## low-density amorphous structure of InGaZnO$_4$ at 5.53 grams per cubic centimetre, O atom (bonded to 2 In and 1 Ga; 2.66 Å from the defect) at interstitial H (charge +1; as a hydroxyl; nearest metals In at 2.5 Å, Zn at 2.6 Å, Zn at 2.8 Å, Ga at 2.9 Å and Zn at 3.2 Å)
HSE06 on r2SCAN geometries results
remark: such values missed their lab check; a learned potential made the glass
C_Q (e²qQ/h) of ¹⁷O: 4.99 MHz